When the reaction O-H* + Ru(cymene)(chd) → O-Ru(cymene)(chd·H)* (Ru(cymene)(chd) = (1,3-cyclohexadiene)(p-cymene)ruthenium) at a full inhibitor layer of acetic acid (bound by AcOH + OH* → C2H3O2* + H2O; 0.7 per nm²) on methylated amorphous SiO2 (a model of SiOCH), with 2.8 Si-CH3 and 1.4 OH per nm² (1.45 nm² cell, gas at 10 Pa) is calculated with transition-state theory on r2SCAN+rVV10 (remark: not checked against measurements; from a constrained structure, not a true saddle; one patch of a glass that a learned potential made; the slab may have a lower form; with estimated vibrations), the Arrhenius activation energy for reaction from the adsorbed state (250 °C) is 1.91 eV, the lg(A/s⁻¹) for the forward reaction of the adsorbed reactant, T = 250 °C is 11.9, the log10[k(250 °C)/s⁻¹] for the adsorbed precursor state reacting is -6.6, the log10 k$_{r}$ (reverse reaction, k$_{r}$ in s⁻¹) at 250 °C is -0.1 and the base-10 logarithm of the per-site forward rate in s⁻¹ at 250 °C, assuming no reverse reaction is -15.2.